Computed values

Formula & Symmetry & System & measured & Theory & Remark & Theoretical E$_{gap}$ [eV] \\
\hline
MgZnO2 & P-4m2 & +2% biaxial strain in the (001) plane & Mg0.5Zn0.5O (alloy): band gap 4.5 eV (film) & GW (G0W0@PBE) & - & 3.5 \\
monoclinic VNbO$_5$ & Cm & P = 8 GPa & - & DFT (PBEsol) & - & 1.5 \\
rutile GeO2 & P42/mnm & +2.25% biaxial strain in the (110) plane & unstrained GeO2 (rutile, P42/mnm): band gap 4.68 eV & SCAN & - & 1.2 \\
orthorhombic SnGe$_2$SiO$_8$ & Cmm2 & (001) biaxial strain, ε = +2% & - & HSE06@PBE & - & 3.0 \\
Cd2SeTe & P3m1 & - & - & HSE06@PBE & - & 0.8 \\
tetragonal PbRbI$_2$Br & P4/mmm & P = 3 GPa & - & PBE0@PBE & - & 2.2 \\
wurtzite ZnO & P63mc & +1.5% uniaxial strain along [0001] & unstrained ZnO (wurtzite, P63mc): band gap 3.2 eV & GW (G0W0@PBE) & - & 2.0 \\
Sb & - & two-dimensional crystal & - & DFT (PBEsol) & - & 1.1 \\
Hf$_3$Se$_5$S & - & two-dimensional crystal, under an in-plane biaxial strain of +2.4% & - & HSE06@PBE & - & 1.9 \\
orthorhombic CdAl$_{13}$Co$_2$ & Amm2 & under biaxial strain of +1% in the (001) plane, other dimensions fixed & - & WC & - & 0.0 \\
Hf4C3N & R-3m & -1.2% biaxial strain in the (11-20) plane & - & DFT (PBEsol) & - & 0.0 \\
trigonal CrWTaC & P-3m1 & +2.4% [0001] uniaxial strain, lateral dimensions fixed & - & r2SCAN meta-GGA & - & 0.0 \\
monoclinic AlGa$_6$P$_2$As$_5$ & Cm & -1% axial strain in the [100] direction & - & HSE06@PBE & doubtful: the k-mesh, or the interpolation on it, may be too coarse & 1.5 \\
orthorhombic Cu$_3$Ba$_2$YO$_7$ & Pmmm & +3% axial strain in the [100] direction & - & optB88-vdW & - & 0.0 \\
rhombohedral WHf$_4$Si$_5$ & R-3m & - & - & r2SCAN+SOC & - & 0.0 \\
rhombohedral NbTaLi$_2$O$_6$ & R3 & - & - & HSE06@PBE & - & 5.5 \\
SnPb2C3 & Imm2 & - & - & DFT (PBEsol) & - & 0.0 \\
trigonal Mg$_2$SiO$_4$ & P-3m1 & (10-10) biaxial strain, ε = -3% & unstrained Mg2SiO4 (forsterite, Pnma): band gap 7.8 eV & DFT-LDA & - & 4.8 \\
monoclinic SnNi$_3$Nb$_3$GeSi$_2$ & Pm & - & - & r2SCAN meta-GGA & - & 0.0 \\
SrCdOsO4 & I4mm & - & - & HSE06 hybrid DFT & - & 0.0 \\
Hf2Sn2S5Se3 & Pm & - & - & DFT-LDA & - & 0.0 \\
HfZr3S8 & P-4m2 & - & - & PBE0@PBE & - & 2.6 \\
trigonal ordered In$_{0.25}$Ga$_{0.75}$Se & P3m1 & - & - & DFT-LDA & - & 0.4 \\
hexagonal ordered PdSe$_{0.5}$Te$_{0.5}$ & P-6m2 & under biaxial strain of +2% in the (0001) plane, other dimensions fixed & - & DFT-LDA & - & 0.0 \\
LiCuIn2Te4 & I-4 & +2% biaxial strain in the (001) plane & - & GLLB-SC & - & 1.4 \\
ScAlN2 & C2/m & -2% uniaxial strain along [001] & - & optB86b-vdW & - & 0.6 \\
rhombohedral Mg$_2$Li$_2$CO & R3m & P = 3 GPa & - & r2SCAN meta-GGA & - & 0.0 \\
orthorhombic NbTa$_2$TiSi$_8$ & Pmm2 & - & - & DFT (PBE) & - & 0.0 \\
tetragonal AlInO$_3$ & I4/mcm & - & - & DFT-LDA & - & 0.7 \\
hexagonal AcN & P6$_3$mc & - & - & DFT (PBEsol) & - & 0.0 \\
monoclinic NaSi & C2/c & - & - & r2SCAN meta-GGA & - & 1.5 \\
tetragonal CoScTe & P4/nmm & - & - & DFT (PBEsol) & - & 0.0 \\